Calculated properties

According to rev-vdW-DF2, CH$_{4}$(ads) on CH$_{3}$-precovered Mo(321) with a CH$_{3}$ areal density of 7.2 × 10^14 cm⁻² (surface cell area 1.11 nm²) (remark: the search may have missed a lower arrangement of the layer) has a net charge of the adsorbed species by Bader analysis of -0.03 e, a ΔΦ (after minus before adsorption) of -0.02 eV and an upper end of the adsorbate's harmonic vibrational spectrum of 3049 cm-1.
According to rev-vdW-DF2, NH$_{2}$NH adsorbed on the (0001) surface of ruthenium precovered with 1.3 dmpd per nm² (1.59 nm² cell, dmpd: 2,4-dimethylpentadienyl) has a net charge of the adsorbed species by Bader analysis of -0.31 e, a ΔΦ (after minus before adsorption) of -0.41 eV and an upper end of the adsorbate's harmonic vibrational spectrum of 3337 cm-1.